First-principles data

With r2SCAN, we obtain for the (310) surface of VSi2 in Ccce a work function Φ of 4.32 eV. Experimentally, VSi2 (P6222) has a work function of 3.2 eV (298 K). Calculations on In2GaSiS3 in P-3m1 with r²SCAN with independent particles and HSE06's gap, at long wavelengths yield an IPA birefringence Δn(0) in the static limit of 0.113. Calculations on the copper tungsten oxide Cu3W2O9 in Pnma with r²SCAN+U yield a net magnetization of 0.00 μB per atom. Calculations on Zn(IO3)2 in P21 with r²SCAN+rVV10 yield a G-modulus of 22 GPa and an E of 57 GPa. With PBEsol, we obtain for Cu3Sn2Si3P6 in I-43m a volume per atom of 17.4 Å3/atom. With Boltzmann equation in r²SCAN, we obtain for RbSnBi intermetallic in C2221 (temperature: 300) a r2SCAN BTE lattice thermal conductivity at 300 K, averaged over x, y and z of 0.27 W m-1 K-1, a 300 K lattice thermal conductivity (LTC) in the lowest-κ direction from r2SCAN Boltzmann transport calculations of 0.25 W m-1 K-1, a r2SCAN Boltzmann-transport lattice thermal conductivity anisotropy (highest/lowest direction) at 300 K of 1.09, a mean fractional phonon linewidth at T = 300 K from r²SCAN Boltzmann transport calculations of 4.53 % and an off-diagonal fraction κOD/κL at 300 K (BTE, r2SCAN) of 14.28 %. With r2SCAN, we obtain for NiCu3Zn2 intermetallic in P4/mmm a G-modulus of 56 GPa and an E of 149 GPa. With r²SCAN+U, for one domain at 0 K, we obtain for alpha-BiFeO3 an absolute value of the piezoelectric charge constant d33 along the c axis of 17.1 pC/N. With r²SCAN+U, we obtain for the molybdenum oxide MoO3 in P63cm a formation energy per atom of -1.89 eV/atom. In the lab, MoO3 (orthorhombic MoO3 type, Pnma) shows a formation enthalpy of -180.3 kcal/mol (298 K). With r²SCAN+rVV10, we obtain for the (001) surface of BeSi7B55As7 in P1 (remark: may be polar) a surface energy of 2.77 J m⁻². With r2SCAN, we obtain for the cobalt iron iridium sulfide CoFe3IrS13 in P21 a compression modulus of 59 GPa. Calculations on Cs4MgBi2 intermetallic in R-3m with r2SCAN yield a mass per unit volume of 3.88 g cm⁻³, a decomposition energy ΔEd (compound minus competing phases) of 38 meV atom⁻¹ and an atomisation energy per atom of 1.80 eV/atom. With r²SCAN+U, we obtain for TlFeOF2 in P4/mmm a volume per atom of 13.6 Å3/atom. Calculations on Ga3Si6P3N16 in P1 with r²SCAN, quasi-harmonic to first order yield an axial thermal expansivity (1/c)(dc/dT) at 300 K from the r2SCAN meta-GGA of 1.7 ×10⁻⁶ K⁻¹. Calculations on Ti3Nb3SbTe13 in R3m with r²SCAN+rVV10 yield a G-modulus of 65 GPa and an E of 158 GPa. Calculations on Tl2CuO4 in I41/a with r²SCAN+U yield a volume per atom of 14.5 Å3/atom.